Calculated properties

When ZrPd₄Al₃ (R-3m) is calculated with PET-OMat-S (machine-learned potential), the formation energy per atom is -0.82 eV per atom.

We ran DFT-HSE06 on the V₂SnO₆ (11-20) surface (P-31m) (film 9.7 angstroms in thickness) and found that its IP is 6.85 eV.

We ran PET-OMAD-S (machine-learned potential) on the (010) surface of Rb2AuCuTe2 (C2/m) (8.1 Å film) and found that its surface energy γ is 0.25 J/m2.

We ran DFT-r2SCAN on Au₂Cu₃ (R-3m) and found that its formation energy per atom is 0.05 eV per atom.

When WCu₄Al₃ (P4/mmm) is calculated with DFT-r2SCAN, the lattice parameter a is 2.856 angstrom, the c-axis length is 12.70 angstrom, the calculated density is 8.320 g/cm3, the ⟨dNN⟩ is 2.536 angstrom and the shortest interatomic distance is 2.483 angstrom.

We ran r2SCAN+SOC on the PdAuSb₂ (10-10) surface (P-3m1) (film 3.7 angstroms in thickness) and found that its surface energy γ is 0.40 J/m2.

When hafnium incorporated on the vanadium sublattice (Hf_V) in V₂PtSi₂ (P4/mbm) (on 1 of 12 sublattice sites) is calculated with DFT-r2SCAN (remark: doubtful: it includes the strain energy of another functional's geometry), the substitution energy E_sub is -0.82 eV.

We ran LAK on the (110) facet of hafnium oxide (HfO₂) (C2/m) (film 8.9 angstroms in thickness) (remark: doubtful: it includes the strain energy of another functional's geometry) and found that its surface energy γ is 1.04 J/m2.

When neutral rhodium on the platinum site (Rh_Pt) in RhPtAl₂ (Cmmm) (32-atom cell, chemical potentials of the pure elements) is calculated with DFT-r2SCAN, the formation energy E_f is -0.25 eV.

When ZrNbPd₁₂Sb₂ (I4/mmm) is calculated with r2SCAN+SOC (remark: doubtful: it includes the strain energy of another functional's geometry), the formation energy per atom is -0.48 eV per atom.

When CaCdCu₄O₆ (Pmm2) is calculated with SevenNet-0 (machine-learned potential), the VRH shear modulus G is 25.93 GPa, the Hill Young's modulus EH is 69.58 GPa, the highest Γ-point phonon frequency of the simulation cell is 569.8 cm⁻¹, the formation energy referenced to the Pmmn phases of CaCu₂O₃ and CdCu₂O₃ is 1.454 meV/atom, the VRH Poisson's ratio is 0.342 and the longitudinal wave velocity of the polycrystalline aggregate is 4.427 km/s.

When CsCeS2 (R-3m) is calculated with DFT-r2SCAN, the cell volume per atom is 31.8 Å^3/atom.

When Ba₂SiS₅ (Cm) is calculated with DFT-PBEsol, the formation energy per atom is -1.39 eV per atom.

We ran r2SCAN+SOC on the (110) surface of Hf3Zr2C2N3 (I4mm) (9.1 Å film) (remark: doubtful: it includes the strain energy of another functional's geometry) and found that its surface energy γ is 1.63 J/m2.

When VCu₇Ru (Imm2) is calculated with DFT-r2SCAN, the calculated density is 9.128 g/cm3, the ⟨dNN⟩ is 2.399 angstrom, the lattice parameter a is 3.674 angstrom, the cell length b is 7.866 angstrom, the c-axis length is 7.515 angstrom and the mean Ru–neighbor distance (12 nearest neighbors) is 2.596 angstrom.

We ran DFT (LDA) on Hf₃PtS₈ (P2/m) and found that its direction-averaged hole mass mh (harmonic mean) is 0.612 m_e.

We ran DFT-r2SCAN on the BaNiSb (001) surface (P2₁3) (film 13.6 angstroms in thickness) and found that its electronic DOS in a window of about ±0.2 eV centered on the Fermi energy is 0.589 states/eV per atom.

We ran PBEsol+DMFT on Cl substituting for O in BaRu2O6 (P-31m) (16.7% Cl) and found that its maximum long-time d-shell magnetic moment in the paramagnetic phase is 0.670 μ_B and its largest equal-time local magnetic moment of any d shell is 1.727 μ_B.

We ran DFT-r2SCAN on Zn substituting for Rh in Rh (Fm-3m) (1 in 27) and found that its substitution energy E_sub is -0.39 eV.

When tungsten incorporated on the tantalum sublattice (W_Ta) in TaNi₉Sb₂ (P4/mmm) (on 1 of 4 sublattice sites) is calculated with DFT-r2SCAN, the lattice parameter a is 3.667 angstrom, the c-axis length is 11.06 angstrom, the ⟨d⟩ from the doped site to its 12 NNs is 2.534 angstrom and the change in average atomic volume is -0.183 %.

We ran AM05 on Ta₃NbAs₄Se₄ (C2) and found that its calculated E_gap is 0.00 eV.

When neutral tungsten on the molybdenum site (W_Mo) (6-fold site) in ordered W₂.₅Mo₂.₅Ge₃ (P1) (periodic cell with 32 atoms) is calculated with DFT-r2SCAN, the mean radial shift ⟨Δr⟩ of the defect's first neighbours (negative if inward) is 0.011 angstrom and the maximum atomic displacement in the host lattice is 0.017 angstrom.

We ran DFT-HSE06 on the Ca₂MgPd₂ (100) surface (Immm) (film 10.8 angstroms in thickness) and found that its calculated E_gap is 0.00 eV.

We ran rMS-RPBEl on Ti₂TaB₆ (P-31m) and found that its electronic DOS in a window of about ±0.4 eV centered on the Fermi energy is 0.216 states/eV per atom.